Crystal; Case; Theory; Remark; Ea from the start of the path [eV]
α-cristobalite SiO2(101) terminated by 4.9 non-geminal single silanol groups per nm²; "reaction O-AlH2(NEtMe2)* + O3 → O-AlH(NEtMe2)(OOOH)* (oxidant's insertion; following O-H* + AlH3(NEtMe2) → O-AlH2(NEtMe2)* + H2; the grafted Al is bonded to one O of the surface), 1.63 nm² slab cell"; r²SCAN+rVV10; "not checked against measurements; no saddle was found; one determinant describes ozone poorly; the barrier from the intact adsorbed state is unknown"; 0.00
bare Ge(100), with buckled dimers (p(2×2)); reaction Sn(NMe2)4 → Sn(NMe2)3* + NMe2* (dissociative adsorption), 1.28 nm² cell; r²SCAN+rVV10; "this method missed its lab check on barriers; a lower path may exist; no saddle was found"; 0.00